rhombohedral HfCdBi₂O₆ (R3, no. 146) by HSE → theoretical least direct gap 4.52 eV, density 7.30 g/cm³, energy above competing phases 81 meV/atom